formula; symmetry; theory; mixing enthalpy with respect to Cm MgAgGaSe3 and Cm MgAgGaS3 [meV atom⁻¹]
GaAgMgSe2S; No. 1; optPBE-vdW; -4.107